Calculated properties

We ran r2SCAN molecular dynamics on one impact of a neutral 4 eV Xe atom on Pt(111) without adsorbates (projectile launched 45° from the normal, aimed to miss one top-layer platinum atom by 1.71 Å and another by 0.47 Å, 0 K substrate, depths taken from the highest host atom, negative above it) (remark: one trajectory, not a mean) and found that its distance from the projectile to the nearest atom at 1.3 fs is 4.46 Å, its distance from the projectile to the nearest atom at 27.2 fs is 4.05 Å, its distance from the projectile to the nearest atom at 53.7 fs is 3.68 Å, its distance from the projectile to the nearest atom at 80.2 fs is 3.23 Å, its distance from the projectile to the nearest atom at 107.2 fs is 2.70 Å and its distance from the projectile to the nearest atom at 136.2 fs is 2.34 Å.
When one impact of a neutral 15 eV He atom on W(100) without adsorbates (incidence ⊥ surface, top-layer W 0.77 Å off the incident axis, another W 1.23 Å off it at depth 1.5 Å, slab T = 0 K, depth from the top host atom (+ below, − above)) is calculated with r2SCAN molecular dynamics (remark: one trajectory, not a mean), the distance from the projectile to the nearest atom at 0.5 fs is 3.51 Å, the distance from the projectile to the nearest atom at 2.9 fs is 2.88 Å, the distance from the projectile to the nearest atom at 5.3 fs is 2.26 Å, the distance from the projectile to the nearest atom at 7.8 fs is 1.66 Å, the distance from the projectile to the nearest atom at 11.1 fs is 1.19 Å and the distance from the projectile to the nearest atom at 14.1 fs is 1.63 Å.